DFT results

TaNbO5 in P-1 | WC (remark: doubtful: it includes the strain energy of another functional's geometry) | excess enthalpy over a mechanical mixture of C2/c Nb₂O₅ and C2/c Ta₂O₅ 1.128 meV/atom
Ta₂ScYO₈ in P2, #3 | MACE-MPA-0 (machine-learned potential) | atomic volume 12.6 Å^3/atom